LDA gives CuAu-ordered GaInSb2 in P-4m2 a total energy with respect to the P3m1 structure of -6.88 meV atom⁻¹.
PBEsol gives SrAl2SnO6 in R32 (on the lattice of BaAl2SnO6) an electron effective mass m* of 0.23 m_0.
PET-MAD-S 1.6 (machine-learned potential) gives Mg2TlRbF6 in P4/mmm an atomic volume of 13.4 A^3/atom.
PBEsol gives CSi7 in P3m1 a frequency of the lowest Γ-point optical mode (negative values denote imaginary frequencies) of 77.01 cm⁻¹.